When YSc2InN4 (R-3m) (uniaxially strained by -3.6% along [0001], zero transverse strain) is calculated with optB88-vdW, the effective mass of electrons is 0.41 m₀.
We ran r²SCAN on GeC3O8 (C2) and found that its calculated Eg^dir is 5.046 eV.